HSE06 on r²SCAN geometries run on low-density a-InGaZnO₄ model with ρ = 5.24 g·cm⁻³, O atom (bonded to 1 Ga and 2 Zn at 1.80 to 1.95 Å), melt-quench model no. 3, without defects (remark: such values missed their lab check; a learned potential made the glass; the sign means little, as η is near 1) finished: ¹⁷O NMR quadrupolar coupling parameter C_Q = -3.78 MHz